{"compound": "xenotime yttrium phosphate", "space_group": "I41/amd", "method": "r2SCAN", "negative of the reaction energy with ice [eV per molecule]": 0.00}
{"compound": "yttrium orthovanadate", "space_group": "I41/amd", "method": "r2SCAN", "negative of the reaction energy with ice [eV per molecule]": 0.00}
{"compound": "hexagonal yttrium orthoaluminate", "method": "r2SCAN", "remark": "the crystal is unstable", "negative of the reaction energy with ice [eV per molecule]": 2.60}